Calculated properties

Q: What does PBEsol give for Zr4GaC3 [P63/mmc]?
A: The modulus of rigidity is 122 GPa and the elastic modulus is 296 GPa.

Q: What does r2SCAN give for In2(CN2)3 [R-3c] (element: N)?
A: The average screening contribution to the N 1s shift is 1.66 eV.

Q: What does r2SCAN give for hydrogen in an interstitial position (H_i) in Mg-Pd compound MgPd2 [Pnma] (remark: in a cell of 24 atoms)?
A: The Eb of one added H atom is 0.15 eV and the excess volume of the cell with one added H atom over the pristine cell is 3.6 Å3.

Q: What does the study of adsorption in HSE06 (starting from r2SCAN's structures) give for a (130) slab of scandium titanium nitride ScTi4N6 [Cmcm] (remark: at this coverage)?
A: The HSE06 ΔE_ads(Cl) is -1.21 eV and the E_ads(H) − E_ads(Cl) (HSE06) is 0.58 eV.